{"compound": "amorphous HfO2 on amorphous Al2O3", "system": "O atom (bonded to 3 Hf at 2.03 to 2.18 Å; 3.8 Å from the defect's centre; 3.9 Å into the amorphous HfO2 from the interface) at an O vacancy (charge -2; 0.5 Å into the amorphous HfO2 from the interface) in a stack", "method": "PBEsol ΔSCF on HSE06 geometries", "remark": "atoms' shifts narrowly missed their lab check; one small model of the interface; includes a wider rearrangement of the stack", "O 1s BE shift (reference: mean peak position inside the amorphous HfO₂, defect absent) [eV]": -0.37, "O 1s ΔBE (initial-state part, ref. mean BE inside a-HfO₂ without the defect) [eV]": -0.19, "final-state relaxation component of the oxygen 1s photoemission shift from the average line inside the amorphous HfO₂ before the defect is introduced [eV]": -0.18}
{"compound": "alpha-quartz SiO₂", "space_group": "No. 154", "system": "S at the O position paired with N at the O position (SO–NO), lowest formation energy configuration for each q", "method": "r²SCAN", "remark": "not checked against measurements", "P_min (q = +1, EF at VBM), lowest principal value of the elastic dipole tensor Pij (P > 0 for expansion) [eV]": -6.5, "median eigenvalue of Pij for q = +1 and EF = Ev (positive = lattice expansion) [eV]": 0.1, "P1 in the +1 charge state for EF = Ev (elastic dipole principal values ordered P1 ≥ P2 ≥ P3, positive for dilatation of the crystal) [eV]": 6.1}
{"compound": "Si dangling bond with N, N, O back bonds plus an extra NH₂, near the interface of Si₄O₅N₂ and Si(001)", "system": "4.1 Å into the a-Si₄O₅N₂ from interface 1", "method": "r²SCAN", "remark": "one site in one model; the site was built around H, so may be tight; a lower structure may be missing; the passivant also bonds to other atoms; not checked against measurements", "BE relative to a free NH₂ radical (positive = bound), charge state 0 initial and final [eV]": 2.78, "NH₂ dissociation energy to the free NH₂ radical, Fermi level at the valence-band edge of silicon [eV]": 2.78, "binding energy (positive if bound) relative to a free NH₂ radical, Fermi level at mid-gap of Si [eV]": 2.78, "binding energy relative to an isolated NH₂ radical (positive if bound), EF at the Si conduction-band minimum [eV]": 2.78}
{"compound": "interstitial H in amorphous In-Ga-Zn oxide (In:Ga:Zn = 3:2:1)", "system": "174-atom sample no. 1", "method": "DD-PBE0 + transition-state theory with r²SCAN prefactors", "remark": "a learned potential made the glass; the activation energy is too high, to judge by measurements", "Ea(D) of the defect (q = +1, 100–400 °C) [eV]": 1.09, "log10 D0 (cm²/s), q = +1, 100–400 °C": -2.0}
{"compound": "zinc blende CdS", "system": "Mn at the Cd position (MnCd)", "method": "r²SCAN with HSE06 band edges", "remark": "a further charge may be stable; this method missed its lab check", "only stable charge state [e]": 0.00}
{"compound": "hydroxylated wurtzite ZnO(101̄0) with 3.0 on-top OH, 3.0 μ-OH and 3.0 H₂O per square nanometre", "system": "surface O atom (bonded to H and Zn, and to Hf of the adsorbate; donating an H bond to O; 0.1 Å below the adsorbate-free surface's top heavy atom) beside the adsorbed product of the step O-H* + Hf(NMe2)4 → O-Hf(NMe2)3* + HNMe2, surface coverage 0.75 nm⁻²", "method": "r²SCAN+rVV10", "remark": "the product may have lower forms", "oxygen–hydrogen bond length [Å]": 0.99, "oxygen–zinc bond length [Å]": 1.94, "distance from surface O to the bonded Hf atom of the adsorbate [Å]": 2.11, "d(H···O) of the donated H-bond [Å]": 1.72}
{"compound": "bare Co(0001) surface", "system": "ordered monolayer of the phosphonic acid C18H39O3P (R-PO(OH)2 → RPO3H* + ½ H2, R = octadecyl), grafting density 4.76 molecules/nm², 1 per simulation cell", "method": "BEEF-vdW on rev-vdW-DF2 geometries", "remark": "not checked against measurements", "energy of reaction per attached molecule starting from the unfunctionalised substrate and the gas (negative if downhill) [eV]": -2.33, "φ (uncoated substrate) [eV]": 5.14}
{"compound": "gas-phase dissociative ionization e⁻ + CoCp(C4H6) → CoCp⁺ + 1,3-C4H6 + 2 e⁻", "system": "ligand: butadiene", "method": "B2GP-PLYP-D3(BJ)//ωB97X-D3(BJ)", "remark": "not checked against measurements", "thermodynamic threshold (T = 0 K) [eV]": 10.40}
{"compound": "SiCl3N(C(CH3)(NCH(CH3)2))(CH(CH3)2) adsorbed on Ni/Si-terminated NiSi(010) (axes b < a < c)", "method": "rev-vdW-DF2", "remark": "a lower, chelated state may have been missed", "shortest C–Si bond length between adsorbate and surface [Å]": 2.08, "shortest N–Si bond length between adsorbate and surface [Å]": 1.76, "intramolecular C–C bond length of the adsorbed species [Å]": 1.53, "r_max(C–N), adsorbate-internal bonds [Å]": 1.50, "internal N-Si bond length of the adsorbate [Å]": 1.73, "r_max(Si–Cl), adsorbate-internal bonds [Å]": 2.07}
{"compound": "tetragonal BaTiO₃(001) thin film (space group P4mm) with platinum (001) top and bottom electrodes shorted together", "system": "N = 25 cation planes, BaO-ended film, epitaxially strained fcc Pt electrodes, abrupt interfaces, one polar domain", "method": "LDA on r²SCAN+rVV10 geometries", "remark": "the same calculation in r2SCAN+rVV10 missed its lab check; includes any change in the interface's bonding", "electron barrier with polarization pointing away from the electrode minus that with it pointing toward the electrode [eV]": -0.39}
{"compound": "amorphous InGaZnO4 (cooled at 3 K/ps)", "system": "O atom (bonded to 2 Ga and 1 Zn; 2.50 Å from the defect) at an O vacancy holding one H (charge -1; as H on metal; the missing O was bonded to 3 Ga; nearest metals Ga at 1.7 Å, Ga at 2.0 Å, Ga at 2.2 Å, Ga at 3.0 Å and Zn at 3.3 Å)", "method": "r²SCAN", "remark": "such values missed their lab check; a learned potential made the glass; metals trap two of the electrons, and in HSE06 such forms are almost never as stable as charge +1", "C_Q(¹⁷O) [MHz]": 4.98, "η (EFG)": 0.46}
{"compound": "SiOₓ glass (x = 1.5, simulated as Si₄₄O₆₆)", "system": "one Ar atom", "method": "PBE0-D3(BJ) on r²SCAN+rVV10 geometries", "remark": "not checked against measurements; the glass is a bond-switching model", "solution energy E_sol at the lowest-energy site (gas-phase reference, negative = bound, median over 5 simulation cells) [eV]": -0.21}
{"compound": "adsorbate-free Sc₂O₃(111) (bixbyite)", "system": "reaction Sc(OCH3)2* + CH3OH(g) → Sc(OCH3)3* + H* (on O) at a top Sc atom (originally bonded to 5 O), A = 1.67 nm² per surface cell", "method": "RPBE//r²SCAN+rVV10", "remark": "not checked against measurements; a state may be metastable", "reaction energy of the ligand's uptake [eV]": -0.41}
{"compound": "c-Si", "system": "N interstitial paired with a Sn substitutional (Nᵢ–Sn_Si), spin magnetic moments of 1 and 0 μB in charge states 0 and -1, respectively, metastable in charge state 0", "method": "DD-r²SCAN + one-dimensional multiphonon theory with HSE06 coupling", "remark": "such values missed their lab check badly, and real capture can be far faster", "direct MPE electron capture cross section at 300 K (initial charge 0) [cm²]": 3.5e-14}
{"compound": "clean GaAs(110)", "system": "reaction PH3(g) → PH2* + H* (dissociative adsorption; PH2 goes to the Ga atom and H to the N atom) at two bonded surface atoms (bare Ga and bare N), 1.35 nm² cell", "method": "transition-state theory on ωB97M-V//r²SCAN+rVV10", "remark": "r2SCAN+rVV10 missed its lab check on barriers", "log10 of the reaction rate per free site in s⁻¹ from the gas at 1 Torr and 400 °C": -0.4, "log10 of the reaction rate per free site in s⁻¹ from the gas at 1 Torr and 550 °C": 0.2, "log10 of the reaction rate per free site in s⁻¹ from the gas at 1 Torr and 700 °C": 0.7, "log10 k_ads→TS (k in s⁻¹) at 400 °C": 4.4, "log10 k_ads→TS (k in s⁻¹) at 550 °C": 5.9, "log10 k_ads→TS (k in s⁻¹) at 700 °C": 7.0}
{"compound": "adsorbed CH₃C(CH₂)N on θ-CuAl₂(101) with mixed Al/Cu termination", "method": "rev-vdW-DF2", "shortest C–Al bond length between adsorbate and surface [Å]": 2.10, "shortest N–Al bond length between adsorbate and surface [Å]": 1.97, "shortest N–Cu bond length between adsorbate and surface [Å]": 2.13, "r_max(C–H), adsorbate-internal bonds [Å]": 1.11, "longest C-C bond length in the adsorbate [Å]": 1.50, "internal C-N bond length of the adsorbate [Å]": 1.35}
{"compound": "wurtzite GaN", "space_group": "P63mc", "system": "Mn on Ga's site next to interstitial H, in its lowest form at each charge", "method": "DD-r²SCAN", "remark": "not checked against measurements", "(0/+) charge transition level above the VBM [eV]": 1.29, "dε(+1/0)/dP, referenced to the VBM [meV/GPa]": 11, "pressure coefficient of EC − ε(+1/0) [meV/GPa]": 26}
{"compound": "interstitial Ni in a bond-switching model of normal-density amorphous SiO₂", "system": "charge state q = +1, arithmetic mean over cells", "method": "r²SCAN", "remark": "the glass is a bond-switching model", "Bader charge of Ni at the transition state of migration [e]": 0.76, "total spin magnetic moment at the top of the migration barrier [μB]": 1, "closest-atom distance from Ni in the transition-state configuration for migration [Å]": 1.98, "network deformation energy of the glass in the activated state of the diffusion hop [eV]": 0.64}
{"compound": "amorphous In-Ga-O with In:Ga = 1:2", "system": "In atom (bonded to 6 O; 3.98 Å from the defect) at interstitial H (charge +1; as a hydroxyl; nearest metals Ga at 2.5 Å, In at 2.6 Å, Ga at 2.7 Å, Ga at 2.8 Å and In at 3.2 Å)", "method": "HSE06 on r²SCAN geometries", "remark": "such values missed their lab check, which had only other elements; a learned potential made the glass", "quadrupole coupling constant C_Q of ¹¹⁵In [MHz]": 371}
{"compound": "bare Rh(111)", "system": "ordered monolayer of the thiol C12H10S (R-SH → RS* + ½ H2, R = biphenyl-4-yl), 4.02 molecules per nm², 2 per cell", "method": "r²SCAN+rVV10 on rev-vdW-DF2 geometries", "remark": "not checked against measurements", "energy of reaction per attached molecule starting from the unfunctionalised substrate and the gas (negative if downhill) [eV]": -2.81, "φ (uncoated substrate) [eV]": 5.24}
{"compound": "OH⁻-driven cleavage of the Ge-O linkage of Ge(OH)₃-OH in water", "system": "1 M etchant, 3 more waters treated explicitly, associative channel", "method": "PBE0-D3(BJ)/SMD//B3LYP-D4", "remark": "this method missed its lab check", "Gibbs free energy of association of the separated reactants into the reactant complex at 25 °C [kJ mol⁻¹]": -6.2, "G(TS1) − G(separated reactants) for Ge–O bond formation with H transfer at 25 °C [kJ mol⁻¹]": 26.8, "ΔGIM relative to the sum of the isolated reactants (adduct intermediate, T = 25 °C) [kJ mol⁻¹]": -7.5, "free energy of the second transition state (Ge–O bond breaking and 2 hydrogen transfers) with respect to the isolated reactants at 25 °C [kJ mol⁻¹]": 28.9, "relative free energy of the product complex (PC) at 25 °C, with the sum of the isolated reactants set to zero [kJ mol⁻¹]": -5.5}
{"compound": "exchange reaction Ga(C₂H₅)₂(CH₃)(g) + Al(CH₃)₃(g) → Ga(C₂H₅)(CH₃)₂(g) + Al(C₂H₅)(CH₃)₂(g)", "method": "ωB97X-D3(BJ)", "internuclear separation of the reacting Ga–C bond in the first reactant [Å]": 1.98, "Mayer's bond order for the reacting gallium-carbon bond in the first-listed reactant": 1.00, "Ga Hirshfeld charge (first reactant) [e]": 0.51, "Al–C bond length (reacting bond, second reactant) [Å]": 1.96, "Mayer's bond order for the reacting aluminum-carbon bond in the second-listed reactant": 1.05, "Hirshfeld charge of the aluminum atom in the second reactant [e]": 0.59}
{"compound": "gas-phase reaction of Ru(C₆H₆) with HBr giving the oxidative-addition product RuH(C₆H₆)Br", "method": "ωB97X-D3(BJ) (ωB97X-V for some structures)", "remark": "spin-contaminated", "singlet TS entropy relative to isolated reactants (T = 298 K, p = 1 bar) [J/(mol K)]": -110.6, "ΔZPE‡ (singlet, relative to separated reactants) [kJ mol⁻¹]": 1.2}
{"compound": "beta-Si₃N₄", "space_group": "No. 176", "system": "H interstitial paired with C at the N position (Hᵢ–C_N), 3-coordinate N site, mean N–Si bond length 1.74 Å, spin-only moments 1 μB (charge -1) and 0 μB (charge -2), charge -2 in a higher-lying local minimum", "method": "DD-r²SCAN", "remark": "one charge is never the lowest (negative U); the pair isn't bound at some charges; such values missed their lab check", "energy released on relaxing charge state -1 from the equilibrium geometry of charge state -2 to its own [eV]": 2.02, "S (q = -1, from the q = -2 geometry)": 40, "effective mode energy in charge state -1, one-dimensional -1/-2 configuration coordinate [meV]": 47, "energy released on relaxing charge state -2 from the equilibrium geometry of charge state -1 to its own [eV]": 1.52, "S (q = -2, from the q = -1 geometry)": 27, "effective mode energy in charge state -2, one-dimensional -1/-2 configuration coordinate [meV]": 53}
{"compound": "IrCl₃ adsorbed on Si-terminated IrSi(011) (axes b < a < c) precovered with 7.6 Si per nm²", "system": "lateral cell area: 1.57 nm²", "method": "rev-vdW-DF2", "remark": "this method missed its lab check on clean surfaces; an adsorbed state may be short-lived; it may split as it lands", "adsorption energy E_ads (negative = bound) [eV]": -6.38}
{"compound": "HCOOH* → COOH* + H* on Cp-precovered Ru(0001) (1.3 Cp/nm²)", "system": "lateral cell area: 1.59 nm²", "method": "rev-vdW-DF2", "remark": "this method missed its lab check on clean surfaces' barriers", "Ea from the adsorbed reactant [eV]": 0.26, "reverse barrier height, Eb,rev, from products at infinite separation on the surface [eV]": 1.11}
{"compound": "amorphous In-Ga-O with In:Ga = 3:1", "system": "O atom (bonded to 3 In and 1 Ga; to 2 In and 1 Ga without the defect; 3.97 Å from the defect) at interstitial H (charge -1; as H on metal; nearest metals In at 1.8 Å, Ga at 2.1 Å, In at 2.7 Å, In at 2.9 Å and In at 3.3 Å)", "method": "HSE06 on r²SCAN geometries", "remark": "such values missed their lab check; a learned potential made the glass; usually not the lowest form at this charge", "C_Q(¹⁷O) [MHz]": 3.56}
{"compound": "MgAl₂O₄ spinel", "space_group": "No. 227", "system": "W at the Al position (WAl)", "method": "r²SCAN", "remark": "the spin is unsure", "unpaired-spin count for q = +3": 0.0, "unpaired-spin count for q = +2": 1, "unpaired-spin count for q = +1": 2, "unpaired-spin count for q = 0": 3, "unpaired-spin count for q = -1": 2, "on-site magnetic moment of W in the +2 charge state, integrated over the PAW sphere [μB]": 0.85}
{"compound": "ordered Hf₀.₅Zr₀.₅O₂", "space_group": "No. 7", "system": "Ag at the Hf position (AgHf), polar orthorhombic phase, Hf and Zr in alternate (001) planes, charge +1, spin 1, about C1 symmetry, nucleus: O with 2 Hf at 2.09 to 2.13 Å, 1 O at 2.19 Å and 1 Zr at 2.20 Å, 6.3 Å from the atom with the most spin", "method": "r²SCAN on HSE06 geometries", "remark": "a lower, rearranged state exists", "¹⁷O NQCC [MHz]": -4.61, "integrated spin magnetization in the atom's Voronoi volume [electrons]": 0.346}
{"compound": "cluster of 4 Pt atoms on the clean rutile TiO₂(110) surface", "system": "minimum-energy surface-parallel geometry", "method": "r²SCAN+rVV10", "remark": "depends on the slab's thickness", "d_min(Pt-Pt) in the cluster [Å]": 2.46, "distance to the nearest surface O atom [Å]": 2.16, "cluster charge by Bader (QTAIM) partitioning [e]": 0.43, "sum of the Hirshfeld spin moments of the cluster atoms [μB]": 0.0, "cluster–substrate binding energy excluding the relaxation of the detached cluster (positive = bound) [eV]": 5.61}
{"compound": "AuAl2", "space_group": "Fm-3m", "system": "interstitial He, most stable site, He next to 8 Al and 6 Au, He taken from He gas", "method": "r²SCAN", "remark": "not checked against measurements", "solution energy E_sol excluding zero-point energy [eV]": 1.08, "ZPE-corrected solution energy [eV]": 1.18}
{"compound": "OH-terminated m-HfO₂(001) (7.6 bridging OH nm⁻²)", "system": "O atom (bonded to H and C, and to Hf of the surface; donating an H bond to O) of intact adsorbed MeOH, surface coverage 0.95 nm⁻²", "method": "r²SCAN ΔSCF on r²SCAN+rVV10 geometries", "remark": "not checked against measurements", "chemical shift ΔEb of the O 1s binding energy relative to O bound to H and C in gaseous methyl alcohol [eV]": -0.34, "initial-state part of the O 1s shift (relative to O bonded to H and C in gaseous MeOH) [eV]": 1.73, "final-state (screening) part of the O 1s shift (relative to O bonded to H and C in gaseous MeOH) [eV]": -2.07}